compound	space group	system	functional	result
LiAu2ZnAl	P3m1	-	r2SCAN	N(E) within ~0.2 eV of EF 0.314 states/eV per atom; isotropically averaged Drude plasma energy 7.102 eV; ωp (basal plane) 6.786 eV; intraband plasma frequency ωp (E ∥ c) 7.694 eV; product of resistivity and electron mean free path, averaged over directions 10.25 10⁻¹⁶ Ω m²; product of resistivity and electron mean free path in the ab plane 11.37 10⁻¹⁶ Ω m²
ordered Sc0.25Ga0.25Al0.5N	P2/m	-	PBEsol	electron effective mass 0.30 m_e
FePd2Cu	P4/mmm	-0.75% uniaxial strain along [001]	EAM (force field)	mean atomic volume 13.4 A^3/atom
ordered WSe1.25Te0.75	P3m1	+2% uniaxial strain parallel to [1-100]	HSE06	computed direct band gap 0.729 eV